First-principles data

crystal, symmetry, system, method, remark, result
YVN2, "R-3m, rhombohedral", -, r2SCAN+SOC, -, density of states within about 0.2 eV of the Fermi level 0.505 states/eV per atom; mean Fermi velocity 2.832 10⁵ m/s
CdSc3N, "Pm-3m, cubic", -, optB88-vdW, without LO-TO splitting, top optical phonon 431 cm⁻¹
SrMgAu2Sn, "I-4m2, tetragonal", -, TPSS, doubtful: it includes the strain energy of another functional's geometry, energy of formation -0.6 eV per atom
YAlN2, P3m1, -, MACE-MPA-0 (machine-learned potential), without LO-TO splitting, top optical phonon 653 cm⁻¹
Ca2MgSe3, P-3m1, on the lattice of Ca2MgS3, r²SCAN, -, calculated smallest direct gap 3.372 eV
ordered In0.25Ga0.75As0.25Sb0.75, "Cm, monoclinic", -, HSE, -, energy of formation 0.0 eV per atom
TaSn3S5TeSe2, Pm, -, SOGGA, -, density of states within about 0.4 eV of the Fermi level 0.225 states/eV per atom
ordered Zr1.5Ti1.5Te2, "Amm2, orthorhombic", -, PET-OMAD-S (machine-learned potential), doubtful: it includes the strain energy of another functional's geometry, energy of mixing from Zr3Te2 and Ti3Te2 in the I4/mmm structure 39.60 meV/atom